Calculated properties

According to r2SCAN meta-GGA, monoclinic Fe2CoAl8 (space group #12) has a Co–Al nearest-neighbor distance of 2.37 Å and a Fe–Al nearest-neighbor distance of 2.45 Å.
According to r2SCAN meta-GGA, tetragonal Sr2Ir3AgGa4 (space group #115) has an Ir–Ga nearest-neighbor distance of 2.50 Å, an Ag–Ga nearest-neighbor distance of 2.56 Å and a Sr–Ga nearest-neighbor distance of 3.33 Å.
According to r2SCAN meta-GGA, hexagonal YbHgPb (space group #194) has a Hg–Pb nearest-neighbor distance of 2.93 Å and an Yb–Pb nearest-neighbor distance of 3.44 Å.
At the r2SCAN+U+rVV10 level, monoclinic Ba2MnI6 (space group #14) shows a Mn–I nearest-neighbor distance of 2.86 Å and a Ba–I nearest-neighbor distance of 3.45 Å.
According to r2SCAN+rVV10, tetragonal ordered GaSb0.75As0.25 (space group #121) has a Ga–As nearest-neighbor distance of 2.47 Å and a Ga–Sb nearest-neighbor distance of 2.63 Å.
According to r2SCAN+rVV10, hexagonal RbK2Bi (space group #187) has a K–Bi nearest-neighbor distance of 3.57 Å and a shortest Rb–Rb distance of 3.70 Å.
At the r2SCAN+rVV10 level, rhombohedral Tl(NO3)3·3H2O (space group #148) shows a H–O nearest-neighbor distance of 0.98 Å, a N–O nearest-neighbor distance of 1.24 Å and a Tl–O nearest-neighbor distance of 2.30 Å.
At the r2SCAN meta-GGA level, cubic V6AuAs (space group #200) shows a shortest V–V distance of 2.37 Å, a V–As nearest-neighbor distance of 2.69 Å and a V–Au nearest-neighbor distance of 2.71 Å.
According to r2SCAN meta-GGA, tetragonal GdCr4Al8 (space group #139) has a shortest Cr–Cr distance of 2.60 Å, a Cr–Al nearest-neighbor distance of 2.61 Å, a shortest Al–Al distance of 2.73 Å and a Gd–Al nearest-neighbor distance of 3.15 Å.
According to r2SCAN+rVV10, rhombohedral LaAg8Te6 (space group #148) has an Ag–Te nearest-neighbor distance of 2.78 Å and a La–Te nearest-neighbor distance of 3.21 Å.
At the r2SCAN meta-GGA level, orthorhombic ordered K0.4Li0.6F (space group #38) shows a Li–F nearest-neighbor distance of 1.81 Å and a K–F nearest-neighbor distance of 2.64 Å.
According to r2SCAN meta-GGA, tetragonal CaLa6Sc (space group #123) has a shortest La–La distance of 3.66 Å, a La–Sc nearest-neighbor distance of 3.66 Å and a Ca–La nearest-neighbor distance of 3.73 Å.